Calculated properties

The band of the skeletal bend at CH bonded to two C (mixed with the skeletal bend at C bonded to two C and Si; the 3rd highest in wavenumber of 3 such; one mode per cell) at the reacting site after the step O-H* + SiPh(OMe)3 → O-SiPh(OMe)2* + MeOH on amorphous SiO2 surface with 4.1 OH groups per nm² (A_cell = 1.5 nm²) was studied in rev-vdW-DF2 (remark: such values missed their lab check in r2SCAN+rVV10; one small patch, and a learned potential made the glass; the product may have lower forms), where its harmonic frequency equals 385 cm⁻¹.

The band of the bend of CH bonded to two C and Ru (mixed with the C-C stretch of CH bonded to two C and Ru; the 3rd highest in wavenumber of 6 such; 2 modes per cell) at the reacting site after the step Si-H* + RuCp2 → Si-Ru(C5H5)* + CpH on Si(100)-(2×1), with one H on each dimer atom (1.2 nm² cell) was studied in rev-vdW-DF2 (remark: the product may have lower forms), where its intensity-weighted mean harmonic frequency equals 1037 cm⁻¹.